DFT results

According to r2SCAN meta-GGA, interstitial argon (Ar_i) in corundum-type Ga2O3 has a distance from the Ar atom to its nearest neighbour, Ga (charge +3) of 2.24 Å, a distance from the Ar atom to its nearest neighbour, Ga (charge +2) of 2.23 Å and a distance from the Ar atom to its nearest neighbour, O (charge 0) of 2.28 Å.